How well do first-principles methods describe bcc Y (Im-3m)?

Density. Calculations give 4.43 g/cm³ with r²SCAN+rVV10. Measurements give 4.25 g/cm³ (β, bcc, high-temperature phase) and 4.254 g/cm³ (β, bcc, high-temperature phase, actual measurement temperature unclear).